Computed values

formula  space group  case  functional  ionisation energy [eV]
tetragonal Ag2HgGeTe4  I-4  (112)-oriented surface, Te termination above Ag2HgGe, from the bulk band edges  r2SCAN+rVV10  5.76
Ca4SiN4  P21/c  (10-1) surface, ending in Ca over Ca and 2 N, from the bulk band edges  r²SCAN  2.68
orthorhombic Sr3SiO  Pnma  (001)-oriented surface, 2 Sr termination above Sr, from the bulk band edges  HSE  1.82
HP3-silicon disulfide  -  (112)-oriented surface, half a layer of S termination above Si, from the bulk band edges  r²SCAN  6.86